Simulation summary

| formula | system | theory | remark | lower limit of log10 of the uptake-rate ratio Ru(0001)/SiOCH at 150 °C | upper bound of log_10(r_Ru(0001)/r_SiOCH), r = uptake rate, at 150 °C |
|---|---|---|---|---|---|
| pristine Ru(0001) against a methylated amorphous SiO2 model of SiOCH bearing 2.8 Si-CH3 and 1.4 OH groups per nm² | initial uptake of bis(ethylcyclopentadienyl)ruthenium after the inhibitor 1,3-dimethylimidazol-2-ylidene (100 Pa; a layer with a one-molecule gap in each cell wherever it stays), partial pressure of the precursor: 10 Pa | transition-state theory on rev-vdW-DF2//r2SCAN+rVV10 (no better than guessing on published processes) | this method missed its lab check on sticking probabilities; first steps on ideal surfaces, not a film's selectivity; one patch of a glass that a learned potential made; the limits are for a further step that takes 1 s or no time; the slab may have a lower form; this approach missed its lab check on selectivity; uptake on Ru(0001) is rough; uptake on SiOCH may be too high | 11.9 | 14.9 |